Simulation summary

GGA-PBE predicts that TaVB4 [Immm] has a theoretical E_gap of 0.00 eV. HSE06@PBE gives Bi2Sb2STe5 [Pm] a theoretical E_gap of 0.53 eV.